compound; space group; case; method; calculated band gap [eV]
GaCrSe3; Pnma; -; r²SCAN; 1.4
Li7O2Cl3; I4/mmm; -; an optimally tuned hybrid; 8.2
BaGaN; Cmcm, no. 63; -; r²SCAN; 0.0
Na2BeB2O5; C2/c; start: r²SCAN; GW (G₀W₀@r2SCAN); 8.6